trigonal Pd3PtTe4 (P-3m1), (10-10) surface, 3.6 Å film by r²SCAN => theoretical electronic band gap 0.00 eV
trigonal Ge2PbC3 (P3m1), neutral oxygen at an interstitial site (O_i), 24-atom cell, from the pure elements by r²SCAN => formation energy -1.41 eV
trigonal LiCrPBr (P3m1), (11-20) surface, 5.3 Å film by PBEsol => conduction band minimum below the vacuum level 4.40 eV
tetragonal SrYCoO4 (I4mm) by MACE-MPA-0 (machine-learned potential) => volume 12.5 Å^3/atom
trigonal YScGaN3 (P3m1), neutral yttrium on the gallium site (Y_Ga), 24-atom cell, from the pure elements by WC (remark: doubtful: it includes the strain energy of another functional's geometry) => formation energy -2.84 eV
monoclinic ZnWO4, (001) surface, 9.9 Å film by PBEsol => mean nearest-neighbour distance 1.845 Å, distance between the top and bottom atomic planes of the slab 9.296 Å, shortest nearest-neighbor distance 1.788 Å
In2SeS, neutral S-on-Se antisite in a sheet, 36-atom cell by HSE03 (remark: doubtful) => conduction band minimum below the vacuum level 4.17 eV
trigonal TiOsP (P31m), neutral phosphorus vacancy defect (Vac_P) (next to 3 Os and 6 Ti), 27-atom cell, from the pure elements by r²SCAN => formation energy 3.63 eV
rhombohedral BaCo2AsPO8 (R3) by PBE => magnetization M 0.46 μB/atom
monoclinic Ni2GeSi (P21/m), (001) surface, 5.8 Å film by PET-OMat-S (machine-learned potential) => E_surf 1.22 J/m^2
hexagonal Ni7Si4 (P-6m2), gallium substituting for silicon (Ga_Si) (11-fold site), 8.33% Ga by PBE (remark: doubtful: the average over energy may be far from the value at the Fermi level itself, and can even change the other way) => electronic DOS in a window of about ±0.4 eV centered on the Fermi energy 0.527 states/eV per atom
rhombohedral LaCe2Ir9 (R3m) by LDA => mixing enthalpy with respect to R-3m LaIr3 and R-3m CeIr3 6.480 meV/atom
orthorhombic CoNiSi4 (Fddd), neutral oxygen at an interstitial site (O_i), 24-atom cell by r²SCAN => electronic DOS in a window of about ±0.4 eV centered on the Fermi energy 0.175 states/eV per atom
tetragonal Li2PbGeS4 (I-42m), (100) surface, 13.0 Å film by r²SCAN => E_surf 0.45 J/m^2
monoclinic MgSnO2 (P21/m), (010) surface, 5.3 Å film by AM05 (remark: doubtful: it includes the strain energy of another functional's geometry) => E_surf 0.85 J/m^2
cubic K3Sb, (110) surface, 17.4 Å film by HSE06 => IP 2.96 eV; vs measured: K3Sb (phase not stated): ionisation energy 2.6 eV (film, photoelectric threshold energy, photoemission threshold)